First-principles data

HSE06@PBE gives the (001) facet of AgAsO2 (space group No. 5) (film 12.6 angstroms in thickness) a CBM depth below vacuum of 2.6 eV. WC predicts that the (110) surface of BaCa (space group Pm-3m) (9.8 Å film) has an E_surf of 0.6 J m-2.